crystal  space group  system  method  remark  result  experiment
Ba<sub>2</sub>SbVO<sub>6</sub>  No. 6  -  PBE  -  heat of formation -2.27 eV atom⁻¹  -
Sn<sub>2</sub>GeSi  No. 160  -  PBEsol  -  lattice parameter a 4.281 Å; lattice parameter c 20.96 Å  -
indium mononitride  -  -  PBE  -  lattice parameter a 3.575 Å; lattice parameter c 5.778 Å; density ρ 6.691 g/cc; avg. NN distance r<sub>NN</sub> 2.180 Å; minimum interatomic distance 2.180 Å  a = 3.53 Å (300 K), density 6810 kg/m³, or 6.81 g/cm³ (wurtzite, 300 K)
ZnLi<sub>2</sub>Ge  No. 216  (110) slab, film thickness 10.8 Å  PBEsol  -  vacuum work function 3.35 eV  -
Na2TaSbO6  P21/c  -  SevenNet-0 (machine-learned potential)  -  speed of sound (shear waves, polycrystal) 3.816 km s⁻¹; θ<sub>D</sub> from the mean sound velocity 549.3 K  -
CdI2-type magnesium diiodide  -  -  LDA (VWN)  -  m<sub>e</sub>* 0.47 m0  -
MgCdSe2  R3m  (11-20) surface, 8.6 Å film  PBE+D3(BJ)  -  calculated direct band gap 2.014 eV  -
2H-SnS2  P-3m1  sheet, 4 layers  PET-OMat-S+D3(BJ) (machine-learned potential)  -  cleaving energy 0.33 J m⁻²  -
Hf<sub>2</sub>PS<sub>2</sub>Cl  No. 6  -  SevenNet-l3i5+D3(BJ) (machine-learned potential)  -  heat of formation -1.43 eV atom⁻¹  -
PdRuSi<sub>4</sub>  No. 166  neutral Pd vacancy defect, 24-atom host supercell, chemical potentials taken from the elemental phases  SevenNet-l3i5 (machine-learned potential)  -  defect formation enthalpy ΔH<sub>f</sub> 1.67 eV  -
In<sub>6</sub>P<sub>3</sub>As<sub>2</sub>Sb  No. 115  neutral In vacancy defect (site 3 of 3), 24-atom host supercell, chemical potentials taken from the elemental phases  WC  doubtful: it includes the strain energy of another functional's geometry  defect formation enthalpy ΔH<sub>f</sub> 3.50 eV  -
Ge5STe4  Cm  (010) surface, 6.1 Å film  HSE06  doubtful  calculated direct band gap 0.768 eV  -
MoSSe  Pnma  sheet, 3 layers  rVV10  -  cleaving energy 0.46 J m⁻²  -
NbSSe  -  Ta substitutional on Nb in a sheet, in-plane strain ε<sub>xx</sub> = ε<sub>yy</sub> = +1%, 25% Ta  PBE  doubtful  N(E) within ~0.4 eV of E<sub>F</sub> 0.646 states/eV per atom  -
SnZnAsP  No. 9  (010) slab, film thickness 4.1 Å  r2SCAN+rVV10  -  E<sub>surf</sub> 0.72 J m⁻²  -
SrCa2F6  I4/mmm  neutral Sr vacancy, 36-atom cell  r2SCAN  -  mean radial displacement of the defect's first coordination shell (positive outward) 0.091 Å; largest atomic shift in the host crystal 0.108 Å  -